## reaction Rh(EtCp)(cod)* → Rh(cyclo[CCH2CH2CHCHCH2CH2CH])(EtCp)* + H* on Rh(211) precovered with 1.1 (EtCp) per nm², 1.78 nm² cell, cod: 1,5-cyclooctadiene
harmonic transition-state theory on RPBE//rev-vdW-DF2 results
remark: an adsorbate's ring lies on the surface, and has nearly left its metal; DFT didn't follow the whole path; may be too fast, as any rise to the separated fragments isn't counted; the reactant is unbound in this method, so this means little
decadic logarithm of the forward rate coefficient in s⁻¹ at 200 °C: -2.9
decadic logarithm of the forward rate coefficient in s⁻¹ at 300 °C: -0.3
decadic logarithm of the forward rate coefficient in s⁻¹ at 400 °C: 1.6

## reaction Ru(hfac)2(CO)2* → Ru(CF3C(O)CC(CF3)O)(hfac)(CO)2* + H* on Ru(0001) precovered with 3.8 CO per nm², 1.59 nm² cell, hfac: hexafluoroacetylacetonate
harmonic transition-state theory on optB88-vdW//rev-vdW-DF2 results
remark: the same calculation in rev-vdW-DF2 missed its lab check on clean surfaces' barriers; the barrier may be too high, as the path starts above the reactants' lowest state; may be too fast, as any rise to the separated fragments isn't counted
decadic logarithm of the forward rate coefficient in s⁻¹ at 200 °C: 2.2
decadic logarithm of the forward rate coefficient in s⁻¹ at 300 °C: 4.0
decadic logarithm of the forward rate coefficient in s⁻¹ at 400 °C: 5.2

## the reaction Ir(EtCp)(chd)* + O* → Ir(chd)* + cyclo[C(CH2CH3)(O)CHCHCHCH]* on Ir(100), chd: 1,3-cyclohexadiene
harmonic transition-state theory on rev-vdW-DF2 results
remark: this method missed its lab check on barriers; an adsorbed state has a lower form, perhaps behind a barrier; DFT didn't follow the whole path
log10 of the site-normalized forward rate constant in s⁻¹ at unit coverages, 200 °C: 9.1
log10 of the site-normalized forward rate constant in s⁻¹ at unit coverages, 300 °C: 9.6
log10 of the site-normalized forward rate constant in s⁻¹ at unit coverages, 400 °C: 10.0

## surface reaction of adsorbed Al(CH3)3I with adsorbed Cu, giving adsorbed Al(CH3)2I and Cu(CH3), on the mixed Al/Cu-terminated (101) face of θ-CuAl2
harmonic transition-state theory on r2SCAN+rVV10//rev-vdW-DF2 results
remark: the same calculation in rev-vdW-DF2 missed its lab check on barriers; the saddle is only one stage's, and another may be higher; DFT didn't follow the whole path
log10 of the site-normalized forward rate constant in s⁻¹ at unit coverages, 200 °C: 6.1
log10 of the site-normalized forward rate constant in s⁻¹ at unit coverages, 300 °C: 7.1
log10 of the site-normalized forward rate constant in s⁻¹ at unit coverages, 400 °C: 7.9

## reaction MoCp(CO)2(NO)* → MoCp(CO)(NO)* + CO* on Mo(321) precovered with 10.8 O per nm², 1.67 nm² of surface per periodic cell
harmonic transition-state theory on RPBE//rev-vdW-DF2 results
remark: may be too fast, as any rise to the separated fragments isn't counted
decadic logarithm of the forward rate coefficient in s⁻¹ at 200 °C: 4.7
decadic logarithm of the forward rate coefficient in s⁻¹ at 300 °C: 6.1
decadic logarithm of the forward rate coefficient in s⁻¹ at 400 °C: 7.1
log10 of the unblocked reaction probability per gas-surface encounter at 300 °C (no blocking by the layer): -16.0